Zr5Nb (P-62m); r2SCAN; Zr 4d projected DOS at the Fermi level (states/eV per Zr atom): 1.14; Nb 4d projected DOS at the Fermi level (states/eV per Nb atom): 1.40
Sr₈Ga₃N₈ (No. 12); r2SCAN; Sr 4d projected DOS at the Fermi level (states/eV per Sr atom): 0.044; Ga 4s projected DOS at the Fermi level (states/eV per Ga atom): 0.013; Ga 4p projected DOS at the Fermi level (states/eV per Ga atom): 0.034; N 2p projected DOS at the Fermi level (states/eV per N atom): 0.066
Ba₆Ag₅Ga (No. 71); r2SCAN; Ba 5d projected DOS at the Fermi level (states/eV per Ba atom): 1.07; Ag 4d projected DOS at the Fermi level (states/eV per Ag atom): 0.036; Ga 4s projected DOS at the Fermi level (states/eV per Ga atom): 0.031; Ga 4p projected DOS at the Fermi level (states/eV per Ga atom): 1.13
DyPtGe₂ (No. 71); r2SCAN; Dy 5d projected DOS at the Fermi level (states/eV per Dy atom): 0.38; Pt 5d projected DOS at the Fermi level (states/eV per Pt atom): 0.15; Ge 4s projected DOS at the Fermi level (states/eV per Ge atom): 0.029; Ge 4p projected DOS at the Fermi level (states/eV per Ge atom): 0.19
Sc₂GeTe (No. 160); r2SCAN; Sc 3d projected DOS at the Fermi level (states/eV per Sc atom): 0.23; Ge 4s projected DOS at the Fermi level (states/eV per Ge atom): 0.001; Ge 4p projected DOS at the Fermi level (states/eV per Ge atom): 0.078; Te 5s projected DOS at the Fermi level (states/eV per Te atom): 0.001; Te 5p projected DOS at the Fermi level (states/eV per Te atom): 0.064
Pd₂Cu₃Ga₈ (No. 65); r2SCAN; Pd 4d projected DOS at the Fermi level (states/eV per Pd atom): 0.17; Cu 3d projected DOS at the Fermi level (states/eV per Cu atom): 0.11; Ga 4s projected DOS at the Fermi level (states/eV per Ga atom): 0.090; Ga 4p projected DOS at the Fermi level (states/eV per Ga atom): 0.29
Hf₃TaSb (No. 12); r2SCAN; Hf 5d projected DOS at the Fermi level (states/eV per Hf atom): 0.86; Ta 5d projected DOS at the Fermi level (states/eV per Ta atom): 0.77; Sb 5s projected DOS at the Fermi level (states/eV per Sb atom): 0.028; Sb 5p projected DOS at the Fermi level (states/eV per Sb atom): 0.11
Cu₆Zn₂Sn (No. 12); r2SCAN; Cu 3d projected DOS at the Fermi level (states/eV per Cu atom): 0.076; Zn 3d projected DOS at the Fermi level (states/eV per Zn atom): 0.008; Sn 5s projected DOS at the Fermi level (states/eV per Sn atom): 0.056; Sn 5p projected DOS at the Fermi level (states/eV per Sn atom): 0.41
LaYScZn (No. 99); r2SCAN; La 5d projected DOS at the Fermi level (states/eV per La atom): 0.75; La 4f projected DOS at the Fermi level (states/eV per La atom): 0.096; Y 4d projected DOS at the Fermi level (states/eV per Y atom): 0.64; Sc 3d projected DOS at the Fermi level (states/eV per Sc atom): 0.71; Zn 3d projected DOS at the Fermi level (states/eV per Zn atom): 0.009
La₃Ru₄Ge₄ (No. 217); r2SCAN; La 5d projected DOS at the Fermi level (states/eV per La atom): 0.79; La 4f projected DOS at the Fermi level (states/eV per La atom): 0.13; Ru 4d projected DOS at the Fermi level (states/eV per Ru atom): 1.05; Ge 4s projected DOS at the Fermi level (states/eV per Ge atom): 0.063; Ge 4p projected DOS at the Fermi level (states/eV per Ge atom): 0.35
K₃Cu₈Te₂S₄ (No. 12); r2SCAN; Cu 3d projected DOS at the Fermi level (states/eV per Cu atom): 0.24; Te 5s projected DOS at the Fermi level (states/eV per Te atom): 0.006; Te 5p projected DOS at the Fermi level (states/eV per Te atom): 0.50; S 3p projected DOS at the Fermi level (states/eV per S atom): 0.37
La₄PtAu₃ (No. 25); r2SCAN; La 5d projected DOS at the Fermi level (states/eV per La atom): 1.06; La 4f projected DOS at the Fermi level (states/eV per La atom): 0.11; Pt 5d projected DOS at the Fermi level (states/eV per Pt atom): 0.11; Au 5d projected DOS at the Fermi level (states/eV per Au atom): 0.052
Mg₃Mn₂Ga (No. 227); r2SCAN; Mn 3d projected DOS at the Fermi level (states/eV per Mn atom): 0.50; Ga 4s projected DOS at the Fermi level (states/eV per Ga atom): 0.031; Ga 4p projected DOS at the Fermi level (states/eV per Ga atom): 0.30
Pr₂Mn₃Cu₉As₇ (No. 174); r2SCAN; Pr 5d projected DOS at the Fermi level (states/eV per Pr atom): 0.17; Mn 3d projected DOS at the Fermi level (states/eV per Mn atom): 0.11; Cu 3d projected DOS at the Fermi level (states/eV per Cu atom): 0.032; As 4s projected DOS at the Fermi level (states/eV per As atom): 0.005; As 4p projected DOS at the Fermi level (states/eV per As atom): 0.083
LaAgSi₂ (No. 63); r2SCAN; La 5d projected DOS at the Fermi level (states/eV per La atom): 0.35; La 4f projected DOS at the Fermi level (states/eV per La atom): 0.10; Ag 4d projected DOS at the Fermi level (states/eV per Ag atom): 0.048; Si 3p projected DOS at the Fermi level (states/eV per Si atom): 0.20
TlNi₂Se₂ (No. 139); r2SCAN; Tl 6s projected DOS at the Fermi level (states/eV per Tl atom): 0.052; Tl 6p projected DOS at the Fermi level (states/eV per Tl atom): 0.10; Ni 3d projected DOS at the Fermi level (states/eV per Ni atom): 0.66; Se 4p projected DOS at the Fermi level (states/eV per Se atom): 0.46
La₃Ru₃Zn₈ (No. 71); r2SCAN; La 5d projected DOS at the Fermi level (states/eV per La atom): 0.70; La 4f projected DOS at the Fermi level (states/eV per La atom): 0.090; Ru 4d projected DOS at the Fermi level (states/eV per Ru atom): 0.66; Zn 3d projected DOS at the Fermi level (states/eV per Zn atom): 0.012
La₂Pd₃PtAl₄ (No. 115); r2SCAN; La 5d projected DOS at the Fermi level (states/eV per La atom): 1.08; La 4f projected DOS at the Fermi level (states/eV per La atom): 0.10; Pd 4d projected DOS at the Fermi level (states/eV per Pd atom): 0.23; Pt 5d projected DOS at the Fermi level (states/eV per Pt atom): 0.35; Al 3p projected DOS at the Fermi level (states/eV per Al atom): 0.76
Ni₂FeSi (No. 123); r2SCAN; Ni 3d projected DOS at the Fermi level (states/eV per Ni atom): 0.41; Fe 3d projected DOS at the Fermi level (states/eV per Fe atom): 0.42; Si 3p projected DOS at the Fermi level (states/eV per Si atom): 0.096
Sr3GaAlSi2 (Imm2); r2SCAN; Sr 4d projected DOS at the Fermi level (states/eV per Sr atom): 0.36; Ga 4s projected DOS at the Fermi level (states/eV per Ga atom): 0.037; Ga 4p projected DOS at the Fermi level (states/eV per Ga atom): 0.21; Al 3p projected DOS at the Fermi level (states/eV per Al atom): 0.20; Si 3p projected DOS at the Fermi level (states/eV per Si atom): 0.14
CuGeSiP₃ (No. 8); r2SCAN; Cu 3d projected DOS at the Fermi level (states/eV per Cu atom): 0.030; Ge 4s projected DOS at the Fermi level (states/eV per Ge atom): 0.010; Ge 4p projected DOS at the Fermi level (states/eV per Ge atom): 0.011; Si 3p projected DOS at the Fermi level (states/eV per Si atom): 0.026; P 3p projected DOS at the Fermi level (states/eV per P atom): 0.040
Zr4NbAu3 (P4/mmm); r2SCAN; Zr 4d projected DOS at the Fermi level (states/eV per Zr atom): 1.17; Nb 4d projected DOS at the Fermi level (states/eV per Nb atom): 1.12; Au 5d projected DOS at the Fermi level (states/eV per Au atom): 0.14
VNiRh2 (P4/mmm); r2SCAN; V 3d projected DOS at the Fermi level (states/eV per V atom): 0.64; Ni 3d projected DOS at the Fermi level (states/eV per Ni atom): 0.43; Rh 4d projected DOS at the Fermi level (states/eV per Rh atom): 0.37
BaRhAl₂ (No. 62); r2SCAN; Ba 5d projected DOS at the Fermi level (states/eV per Ba atom): 0.64; Rh 4d projected DOS at the Fermi level (states/eV per Rh atom): 0.53; Al 3p projected DOS at the Fermi level (states/eV per Al atom): 0.59